We ran PET-MAD-S 1.6 (machine-learned potential) on Zn₃MoO₆ (R3, #146) ((0001) biaxial strain, ε = -1%) and found that its total energy per atom referenced to zero strain is 1.860 meV atom⁻¹ and its average in-plane stress (tensile positive) is -2.759 GPa.
When LaRuCuB2 (I-4m2) is calculated with PBEsol, the min. optical phonon freq. at Γ (imag. as negative) is 102.9 1/cm, the phonon resistivity ρph perpendicular to c at T = 300 K is 31.57 μΩ cm, the phonon-limited resistivity along the c axis at 300 K is 17.64 μΩ cm, the electron-phonon mass enhancement parameter λ is 0.404 and the electron mean free path at 300 K is 5.802 nm.
We ran LDA on Sc₃As₂S (Immm, #71) and found that its V/N is 18.4 A^3/atom.
We ran AM05 on Pt2MgGa (P4/mmm) and found that its average DOS within approximately ±0.2 eV of the Fermi level is 0.289 states/eV per atom and its ⟨vF⟩ is 7.445 10⁵ m/s.